DFT results

crystal  symmetry  system  method  remark  result
entrance-channel complex of the gas-phase InF$_{3}$ + SiH(CH$_{3}$)$_{3}$ → InHF$_{2}$ + SiF(CH$_{3}$)$_{3}$ exchange reaction  -  S = 0  ωB97M-V//ωB97X-D3(BJ)  not checked against measurements  enthalpy at 298 K relative to the separated reactants -67.3 kJ/mol
Nb-Al compound NbAl$_{3}$  I4/mmm  Na diffusing by the vacancy mechanism, Al-site substitutional–vacancy pair, vacancy also on the Al site  PBEsol on r²SCAN geometries  the same calculation in r2SCAN missed its lab check; an upper bound  activation energy of diffusion at a fixed vacancy concentration 1.30 eV